Within PET-OMat-S (machine-learned potential), FeWSn<sub>2</sub> in P2<sub>1</sub>, No. 4 ((010) plane strained biaxially by +2.4%, remaining dimensions unchanged) is found to have a strain energy of 14.87 meV/atom and a mean in-plane stress σ<sub>∥</sub> (positive = tensile) of 5.164 GPa.
2H-GaP (+1.5% axial strain in the [1-100] direction) was studied in PET-OMAD-S (machine-learned potential), where its strain energy equals 1.669 meV/atom and its uniaxial stress (+ tensile, − compressive) equals 1.756 GPa.
Within LDA (VWN), MnBr<sub>2</sub> in C2/m, No. 12 (+3% [010]/[001] shear strain) (remark: doubtful: it includes the strain energy of another functional's geometry) is found to have a strain energy of 0.115 meV/atom.
GaAl<sub>6</sub>As<sub>6</sub>Sb in R3m, No. 160 (-1% equibiaxial strain in (0001)) was studied in PBE, where its strain energy equals 2.252 meV/atom and its mean in-plane stress σ<sub>∥</sub> (positive = tensile) equals -1.468 GPa.
CuGaW<sub>2</sub>O<sub>8</sub> in P2, No. 3 (-3% equibiaxial strain in (001)) was studied in PBEsol, where its strain energy equals 17.59 meV/atom and its mean in-plane stress σ<sub>∥</sub> (positive = tensile) equals -9.332 GPa.
WMo<sub>3</sub>S<sub>6</sub>Se<sub>2</sub> in P3m1, No. 156 (+3% equibiaxial strain in (0001)) was studied in GFN1-xTB (tight binding) (remark: doubtful: it relaxed to a cell whose proportions differ from the given one's by over 8%), where its strain energy equals 18.26 meV/atom and its mean in-plane stress σ<sub>∥</sub> (positive = tensile) equals 5.150 GPa.
Within PBE, SnPbGe2 in P-4m2 (-1% uniaxial strain along [001]) (remark: doubtful: it includes the strain energy of another functional's geometry) is found to have a strain energy of 2.074 meV/atom.
A sheet of Mo2SSe3 (+1.6% uniaxial strain along a shortest lattice vector) was studied in Stillinger-Weber (force field), where its strain energy equals 2.379 meV/atom and its uniaxial membrane stress (negative in compression) equals 1.535 N/m.